{"compound": "Ba1 Ca1 Cu1 Te3", "space_group": "Cmcm, #63", "method": "r2SCAN+rVV10", "interband ε2 (3 eV)": 1.3, "interband ε2 (5 eV)": 7.9}
{"compound": "N4 Pm1 Sm1 Y2", "space_group": "P2/m, #10", "method": "r²SCAN", "remark": "4f levels left out", "energy above hull [meV/atom]": 12, "density [g/cm³]": 7.08}
{"compound": "Au2 Ca5 Pt2", "space_group": "Cmce, #64", "method": "r²SCAN", "interband ε2 (0.5 eV)": 52, "interband ε2 (0.75 eV)": 41, "interband ε2 (1 eV)": 36, "interband ε2 (1.25 eV)": 21, "interband ε2 (1.5 eV)": 16, "interband ε2 (2 eV)": 11}
{"compound": "Cu2 Mn1 S8 Ti3", "space_group": "R-3m, #166", "method": "r²SCAN", "field gradient Vzz (Cu) [×10²¹ V/m²]": 0.71, "field gradient's asymmetry (Cu)": 0.00, "quadrupole coupling size (Cu) [MHz]": 3.78, "highest NQR line (Cu) [MHz]": 1.89, "field gradient Vzz (Mn) [×10²¹ V/m²]": -0.52, "field gradient's asymmetry (Mn)": 0.00}
{"compound": "C1 Co1 Fe1 Ge2 Y2", "space_group": "Cm, #8", "method": "r²SCAN", "mean Bader charge (Y) [e]": 1.73, "mean Bader charge (Fe) [e]": 0.09, "mean Bader charge (Co) [e]": -0.15, "mean Bader charge (Ge) [e]": -0.96, "mean Bader charge (C) [e]": -1.47}
{"compound": "Ra2MnBr6", "space_group": "P21/c", "method": "r2SCAN+U+rVV10", "nearest neighbours (Mn–Br) [Å]": 2.66, "nearest neighbours (Ra–Br) [Å]": 3.33}
{"compound": "La1 O8 Tl1 W2", "space_group": "C2/m, #12", "method": "r²SCAN", "mean Bader basin volume (Tl) [Å³]": 26.7, "mean Bader basin volume (La) [Å³]": 18.1, "mean Bader basin volume (W) [Å³]": 9.1, "mean Bader basin volume (O) [Å³]": 14.1}
{"compound": "Bi1 Ga1 Ir2 Nb2", "space_group": "I-42d, #122", "method": "r²SCAN", "hole mass (in the ab plane) [m_e]": 0.60, "hole mass (along c) [m_e]": 1.2}